{"formula": "VRu", "sg": "P4/mmm", "xc": "r²SCAN", "remark": "doubtful; without LO-TO splitting", "highest zone-center phonon [cm⁻¹]": 66}
{"formula": "SnPdAg2", "sg": "No. 123", "xc": "r²SCAN", "density [g/cm³]": 10.32, "mean distance to the nearest neighbour [Å]": 2.837, "mean distance from Pd to its 12 nearest neighbours [Å]": 2.932, "mean distance from Ag to its 12 nearest neighbours [Å]": 2.932}
{"formula": "Al3Mg3Sb3SO2", "sg": "No. 8", "case": "on the lattice of Cd3Al3Sb3SO2", "xc": "r2SCAN+D3(BJ)", "calculated smallest direct gap [eV]": 0.314}
{"formula": "BaCd2", "sg": "P6/mmm", "xc": "LDA", "remark": "doubtful", "mean Fermi velocity [10⁵ m/s]": 5.080}
{"formula": "LaLu2Zn", "sg": "P4mm", "xc": "GGA-PBEsol", "formation energy [eV per atom]": -0.1}
{"formula": "BaLaAgS3", "sg": "Cmcm", "case": "+1.5% uniaxial strain along [001]", "xc": "vdW-DF-C09", "energy relative to the unstrained cell [meV/atom]": 1.379, "uniaxial stress, positive in tension [GPa]": 1.176}
{"formula": "Al2NP", "sg": "No. 115", "case": "-2.4% uniaxial strain along [100], other dimensions held", "xc": "r²SCAN", "energy relative to the unstrained cell [meV/atom]": 6.464, "uniaxial stress, positive in tension [GPa]": -5.997}
{"formula": "AuPd2", "sg": "No. 139", "xc": "GGA-PBEsol", "density of states within about 0.2 eV of the Fermi level [states/eV per atom]": 1.319, "mean Fermi velocity [10⁵ m/s]": 3.035, "Drude plasma energy (mean over directions) [eV]": 5.991, "Drude plasma energy (in the basal plane) [eV]": 6.101, "Drude plasma energy (along c) [eV]": 5.765, "resistivity times mean free path, ρλ (mean over directions) [10⁻¹⁶ Ω m²]": 7.156}
{"formula": "Na2H2ClF3", "sg": "No. 6", "xc": "GGA-PBEsol", "formation energy [eV per atom]": -2.0}
{"formula": "Ga5InAs6", "sg": "No. 146", "xc": "GGA-PBEsol", "elastic Debye temperature [K]": 309.8}
{"formula": "GeSn9", "sg": "No. 160", "xc": "TPSS", "density of states within about 0.2 eV of the Fermi level [states/eV per atom]": 0.071}
{"formula": "Cd4SeS2Te", "sg": "No. 6", "xc": "r²SCAN", "hole mass (harmonic mean over directions) [m_e]": 0.330, "highest zone-centre vibration of the computed cell [cm⁻¹]": 268.5, "energy of mixing from Cd4Se3Te and Cd4S3Te in the Pm structure [meV/atom]": -2.799}